Computed values

Formula  Space group  Case  Theory  Remark  Result
Rb$_{4}$HCl$_{3}$  Cmmm  at p = 4 GPa  DFT-r2SCAN  -  lattice constant a 8.694 Å; lattice constant b 12.27 Å; lattice constant c 4.337 Å; density 3.224 g/cm³; mean distance to the nearest neighbour 3.001 Å; shortest distance from H to its first shell of neighbours 2.921 Å
PdLi$_{2}$H$_{6}$  Fm$\bar{3}$m  -  DFT (LDA)  -  formation energy -0.37 eV/atom
La2Ag2O5  C2/m  -1.5% biaxial strain in the (100) plane  r²SCAN+D4  -  density of states within about 0.2 eV of the Fermi level 0.268 states/eV per atom; mean in-plane stress, positive in tension -3.310 GPa
MgPd$_{2}$Hf  P6$_{3}$/mmc  -  DFT (LDA)  -  calculated band gap 0.00 eV
Na2HgSnSSe3  Cm  -  DFT-PBEsol  doubtful  hole mass (harmonic mean over directions) 1.212 m_e
Ir$_{3}$Fe  P4/mmm  (110) plane strained biaxially by +3.6%  PET-OMat-S (machine-learned potential)  -  volume 14.6 Å³/atom
Rb2KInI2Br2  P2/m  -  optB88-vdW  doubtful  electron effective mass 0.52 m_e
Sr$_{2}$N$_{2}$Cl  C2/c  -  DFT-PBEsol  -  calculated band gap 0.00 eV
Rh$_{3}$Si  I4/mcm  -  DFT-PBEsol  -  density 10.63 g/cm³; mean distance to the nearest neighbour 2.445 Å; lattice constant a 5.144 Å; lattice constant c 7.953 Å; mean distance from the Rh site to its first shell of neighbours 2.696 Å
In2TlCsI4  P2/m  -  DFT-PBEsol  -  mean electronic relative permittivity 5.612; long-wavelength refractive index (mean over directions) 2.369
AlBN2  R3m  at 5 GPa  DD-RSH-CAM  -  calculated smallest direct gap 6.120 eV
PbCaSO$_{6}$  P312  -  DFT (LDA)  -  static dielectric constant 15.4
B$_{2}$CSe  I$\bar{4}$2d  constrained to the B$_{2}$CS lattice  DFT-HSE06  -  calculated smallest direct gap 1.513 eV
Ba3SrO3  R3m  -  DFT-HSE06  -  density 4.295 g/cm³; mean distance to the nearest neighbour 2.480 Å; lattice constant a 8.393 Å; lattice constant c 10.41 Å; mean distance from Ba to its 3 nearest neighbours 2.562 Å; mean distance from Sr to its 3 nearest neighbours 2.432 Å
Al$_{2}$GaP$_{3}$  P3m1  +1% uniaxial deformation along [0001]  rSCAN  -  calculated band gap 1.86 eV
PbIn  P4/mmm  -  DFT-r2SCAN  -  volume 28.9 Å³/atom